DFT results

Sc$_{2}$AlN$_{3}$ (space group P$\bar{3}$m1), -1.5% biaxial strain in the (0001) plane, other dimensions held / DFT (r2SCAN) / strain energy: 9.279 meV per atom / average in-plane stress (σ$_{xx}$ + σ$_{yy}$)/2 (tensile > 0): -9.406 GPa
alpha-As$_{2}$Te$_{3}$, +2% biaxial strain in the (001) plane / DFT (LDA) / strain energy: 4.000 meV per atom / average in-plane stress (σ$_{xx}$ + σ$_{yy}$)/2 (tensile > 0): 1.208 GPa
ZrP$_{2}$O$_{6}$F$_{2}$ (space group P$\bar{3}$m1), +3% biaxial strain in the (0001) plane / DFT (LDA) / strain energy: 13.48 meV per atom / average in-plane stress (σ$_{xx}$ + σ$_{yy}$)/2 (tensile > 0): 5.765 GPa
V5Mo (space group P-3m1), +1.2% biaxial strain in the (0001) plane / PET-OMAD-S (machine-learned potential) / strain energy: 1.062 meV per atom / average in-plane stress (σ$_{xx}$ + σ$_{yy}$)/2 (tensile > 0): 1.097 GPa
wurtz-stannite MgCu$_{2}$SiS$_{4}$, -3.6% biaxial strain in the (010) plane, other dimensions held / DFT (r2SCAN) / strain energy: 30.64 meV per atom / average in-plane stress (σ$_{xx}$ + σ$_{yy}$)/2 (tensile > 0): -7.844 GPa
In4NAs3 (space group Amm2), -1.5% biaxial strain in the (001) plane / hybrid DFT (HSE06) / strain energy: 2.946 meV per atom / average in-plane stress (σ$_{xx}$ + σ$_{yy}$)/2 (tensile > 0): -1.260 GPa
YAl$_{2}$ (space group P6/mmm), +2% biaxial strain in the (0001) plane / DFT (LDA) (remark: doubtful) / strain energy: 7.895 meV per atom
TiO$_{2}$ (space group Pna2$_{1}$), -2% uniaxial strain along [010] / GFN1-xTB (tight binding) / strain energy: 0.857 meV per atom / uniaxial stress (tension positive): -0.637 GPa
tetragonal SiS$_{2}$, +1.6% biaxial strain in the (001) plane, other dimensions held / DFT-PBEsol / strain energy: 1.444 meV per atom / average in-plane stress (σ$_{xx}$ + σ$_{yy}$)/2 (tensile > 0): 0.754 GPa
kawazulite (Bi$_{2}$Te$_{2}$Se), -1.5% uniaxial strain along [1-100] / DFT (LDA) / strain energy: 1.305 meV per atom / uniaxial stress (tension positive): -0.884 GPa
Ga2BP3 (space group P3m1), +2.4% uniaxial strain along [0001], other dimensions held / DFT-PBEsol / strain energy: 6.779 meV per atom / uniaxial stress (tension positive): 5.453 GPa
B1 NbC, +2.25% uniaxial strain along [111] / MEAM (force field) / strain energy: 8.266 meV per atom / uniaxial stress (tension positive): 10.00 GPa
AuCd-type MoIr, -3% uniaxial strain along [001] / MACE-MPA-0 (machine-learned potential) / strain energy: 22.15 meV per atom / uniaxial stress (tension positive): -16.16 GPa
wurtzite InP (space group P6$_{3}$mc), -1.5% biaxial strain in the (10-10) plane / DFT-PBEsol / strain energy: 4.776 meV per atom / average in-plane stress (σ$_{xx}$ + σ$_{yy}$)/2 (tensile > 0): -1.932 GPa
AgCuHgGeSe$_{4}$ (space group I$\bar{4}$), -0.5% biaxial strain in the (100) plane / PET-MAD-S 1.6+D3(BJ) (machine-learned potential) / strain energy: 0.156 meV per atom / average in-plane stress (σ$_{xx}$ + σ$_{yy}$)/2 (tensile > 0): -0.223 GPa
Na2SnGeCl6 (space group R3), -1.5% uniaxial strain along [1-100], other dimensions held / DFT-PBEsol / strain energy: 0.330 meV per atom / uniaxial stress (tension positive): -0.258 GPa
ordered Mg$_{0.8}$Zn$_{0.2}$O (space group I4/m), +1.5% biaxial strain in the (100) plane, other dimensions held / DFT (r2SCAN) / strain energy: 5.030 meV per atom / average in-plane stress (σ$_{xx}$ + σ$_{yy}$)/2 (tensile > 0): 5.824 GPa
L21 ZrPd$_{2}$Al, +2% biaxial strain in the (001) plane / EAM (force field) / strain energy: -0.129 meV per atom / average in-plane stress (σ$_{xx}$ + σ$_{yy}$)/2 (tensile > 0): 0.057 GPa
CuZn$_{2}$GaTe$_{4}$ (space group I$\bar{4}$2m), +1.6% biaxial strain in the (100) plane / MACE-MPA-0 (machine-learned potential) / strain energy: 2.539 meV per atom / average in-plane stress (σ$_{xx}$ + σ$_{yy}$)/2 (tensile > 0): 0.861 GPa
Cd$_{2}$Zn$_{4}$SeS$_{5}$ (space group P1), +2% uniaxial strain along [001] / PBEsol+D3 / strain energy: 1.839 meV per atom / uniaxial stress (tension positive): 1.466 GPa
ZrSiO4 (space group I41/amd), +2% biaxial strain in the (110) plane, other dimensions held / rigid-ion Morse (force field) / strain energy: 14.40 meV per atom / average in-plane stress (σ$_{xx}$ + σ$_{yy}$)/2 (tensile > 0): 10.06 GPa
MAX-phase Zr$_{2}$InN, -1% biaxial strain in the (11-20) plane / PET-OMAD-S (machine-learned potential) / strain energy: 2.479 meV per atom / average in-plane stress (σ$_{xx}$ + σ$_{yy}$)/2 (tensile > 0): -2.369 GPa
CdSnSiO5 (space group C2/c), -1.6% uniaxial strain along [001] / MACE-MPA-0+D3(BJ) (machine-learned potential) / strain energy: 1.767 meV per atom / uniaxial stress (tension positive): -2.891 GPa
Li2CdSiSe2STe (space group Cm), +2.4% biaxial strain in the (001) plane / SevenNet-l3i5 (machine-learned potential) / strain energy: 3.758 meV per atom / average in-plane stress (σ$_{xx}$ + σ$_{yy}$)/2 (tensile > 0): 0.980 GPa
AcLaTl2Se2S2 (space group P2/m), +2.25% shear strain between [010] and [100] / r²SCAN-L / strain energy: 1.205 meV per atom / stress in shear: 0.544 GPa
LiAg$_{3}$I$_{4}$ (space group I$\bar{4}$2m), +3% biaxial strain in the (001) plane, other dimensions held / PBEsol+D3 / strain energy: 10.38 meV per atom / average in-plane stress (σ$_{xx}$ + σ$_{yy}$)/2 (tensile > 0): 1.489 GPa
ordered Si$_{0.1}$Ge$_{0.9}$ (space group I$\bar{4}$m2), -1.6% uniaxial strain along [110] / DFT (LDA) / strain energy: 1.862 meV per atom / uniaxial stress (tension positive): -1.709 GPa
LaBi$_{2}$O$_{4}$Br (space group P4/mmm), +1.6% uniaxial strain along [100] / WC / strain energy: 1.661 meV per atom / uniaxial stress (tension positive): 1.871 GPa
ordered Ga$_{0.5}$Al$_{0.5}$P (space group P$\bar{4}$m2), +4.5% shear strain between [100] and [001] / DFT (r2SCAN) / strain energy: 8.991 meV per atom / stress in shear: 3.149 GPa
K$_{2}$Li$_{2}$PtO$_{4}$ (space group C2/m), +0.5% uniaxial strain along [001] / DFT (r2SCAN) / strain energy: 0.094 meV per atom / uniaxial stress (tension positive): 0.490 GPa
CdGaSbTe (space group R3m), +1.5% biaxial strain in the (0001) plane / optB88-vdW / strain energy: 3.562 meV per atom / average in-plane stress (σ$_{xx}$ + σ$_{yy}$)/2 (tensile > 0): 1.016 GPa
InSiTe$_{3}$ (space group P$\bar{3}$1m), -2.4% uniaxial strain along [1-100], other dimensions held / MACE-MPA-0+D3(BJ) (machine-learned potential) / strain energy: 4.099 meV per atom / uniaxial stress (tension positive): -1.808 GPa